r²SCAN predicts that In5AsP3Sb (space group P1) has an E_f of -0.33 eV per atom.
DD-r2SCANH+SOC gives neutral interstitial O in ordered Sc0.125Ga0.5Al0.375N (space group Cm) (supercell size: 32 atoms) a calculated widest DOS gap near the Fermi level EF of 4.592 eV and a calculated energy gap between occupied and unoccupied states of 4.592 eV.
LAK gives LiBC (space group P-6m2) a N(E) within ~0.4 eV of EF of 0.037 states/eV per atom.
GGA-PBEsol predicts that a Cr-on-Ta substitution in cubic TaKO3 (doped with 12.5% chromium) has a total spin magnetic moment of the cell of 0.998 μ_B and a maximum spin magnetic moment on a single atom of 0.912 μ_B.
SCAN+rVV10 gives PdTiSi (space group Pnma) (remark: doubtful: it includes the strain energy of another functional's geometry) an E_f of -0.95 eV per atom.
GGA-PBEsol gives a Hf-on-Ti substitution in Al4ZnNi2Ti (space group C2/m) (1 out of 4) a N(E) within ~0.4 eV of EF of 0.416 states/eV per atom.
rVV10 predicts that a sheet of Pt3NiO8 (space group R-3m) (1 layer) has an energy of cleavage of 0.46 J/m^2.
GGA-PBEsol predicts that In5Rh2 (space group C2/m) has a softest optical mode frequency at q = 0 (negative if unstable) of 64.22 cm-1.